- Si₄CGe₃ in Amm2, orthorhombic, uniaxial ε_[100] = +3%, ε⊥ = 0: DFT (PBEsol) average nearest-neighbour interatomic distance 2.179 Å, shortest Ge–neighbor distance in the first coordination shell 2.315 Å, longest Ge bond length in the first coordination shell 2.459 Å
- V₂B₃ in Cmcm, orthorhombic, sheared by +4.5% between the [001] and [010] axes: DFT (PBE) average nearest-neighbour interatomic distance 1.932 Å, shortest V–neighbor distance in the first coordination shell 2.210 Å, longest V bond length in the first coordination shell 2.361 Å
- ordered Hf₀.₆Zr₀.₄N in I4/mmm, tetragonal, sheared by +4.5% between the [100] and [001] axes: DFT (PBEsol) average nearest-neighbour interatomic distance 2.240 Å, shortest Hf–neighbor distance in the first coordination shell 2.228 Å, longest Hf bond length in the first coordination shell 2.258 Å
- kotoite (Mg₃B₂O₆), +1.5% (010) biaxial strain, out-of-plane dimension fixed: DFT (PBEsol) average nearest-neighbour interatomic distance 1.580 Å, shortest Mg–neighbor distance in the first coordination shell 2.071 Å, longest Mg bond length in the first coordination shell 2.199 Å
- PbCaTiSnO6 in F-43m, on the lattice of PbCaHfSnO6: DFT (PBEsol) average nearest-neighbour interatomic distance 2.170 Å, Ti-site bond length averaged over the 6 nearest neighbours 1.981 Å
- CuGaSiO₄ in Cc, monoclinic, +3% (001) biaxial strain, out-of-plane dimension fixed: DFT (PBE) average nearest-neighbour interatomic distance 1.715 Å, shortest Ga–neighbor distance in the first coordination shell 1.851 Å, longest Ga bond length in the first coordination shell 2.085 Å
- Mo2CoNi in Pmmm, on the lattice of Fe2CoNi: DFT (PBEsol) average nearest-neighbour interatomic distance 2.467 Å, Mo-site bond length averaged over the 12 nearest neighbours 2.477 Å
- HfCoNiSi₂ in I4̄m2, tetragonal, uniaxial ε_[001] = +3%, ε⊥ = 0: DFT (PBE) average nearest-neighbour interatomic distance 2.406 Å, shortest Co–neighbor distance in the first coordination shell 2.284 Å, longest Co bond length in the first coordination shell 2.284 Å
- RuCo₃ in C2/m, monoclinic, using the FeCo₃ cell parameters: DFT (PBE) average nearest-neighbour interatomic distance 2.470 Å, Ru-site bond length averaged over the 12 nearest neighbours 2.513 Å
- Ni₃Au₂Cd₃ in Pmmm, orthorhombic, sheared by +1.12% between the [100] and [001] axes: DFT (PBE) average nearest-neighbour interatomic distance 2.741 Å, shortest Ni–neighbor distance in the first coordination shell 2.708 Å, longest Ni bond length in the first coordination shell 2.944 Å
- TaTi₂C₂Si in P3m1, trigonal, sheared by +1.5% between the [11̄00] and [112̄0] axes: r2SCAN meta-GGA average nearest-neighbour interatomic distance 2.223 Å, shortest Si–neighbor distance in the first coordination shell 2.645 Å, longest Si bond length in the first coordination shell 2.690 Å
- ordered Zr₀.₂₅Ti₀.₇₅Si₀.₇₅Ge₀.₂₅ in Pm, monoclinic, -2.25% (001) biaxial strain, out-of-plane dimension fixed: DFT (PBE) average nearest-neighbour interatomic distance 2.499 Å, shortest Ge–neighbor distance in the first coordination shell 2.472 Å, longest Ge bond length in the first coordination shell 2.798 Å